DFT results

According to r2SCAN+D3(BJ)-ATM, a neutral Cl vacancy in Rb2ScInCl6 (R-3) (30-atom cell) has a net spin moment of the cell of 1 μB and a largest spin moment on one atom of 0.245 μB.